ωB97X-D3(BJ) gives gaseous BCl2(NSi2H6)⁺ (doublet, cation of: dichloro(disilylamino)borane) a zero-point energy of 1.719 eV.
r2SCAN+rVV10 predicts that single Hf adatom on free-standing pristine graphene (remark: not checked against measurements) has a barrier to pass through the sheet from where it lands of 6.28 eV.